Simulation summary

1. reaction Ru(Cp)* → Ru* + (Cp)* on Ru(10-11): r2SCAN+rVV10//rev-vdW-DF2 (remark: this method puts whole depositions too far uphill) reaction energy at infinite separation of the adsorbed species -0.23 eV
2. wurtzite AlN (0001) film sandwiched between short-circuited VO₂-terminated SrVO₃(001) electrodes, 8 cation planes thick, cubic perovskite SrVO3 strained to fit the film, abrupt single-domain model, planes counted from the interface that the polarization points away from: r2SCAN+rVV10 (remark: not checked against measurements; an electrode reconstructed) mean Bader charge per cation in cation plane 1 2.39 e, mean Bader charge per cation in cation plane 2 2.40 e, mean Bader charge per cation in cation plane 3 2.40 e, mean Bader charge per cation in cation plane 4 2.40 e, mean Bader charge per cation in cation plane 5 2.40 e, mean Bader charge per cation in cation plane 6 2.40 e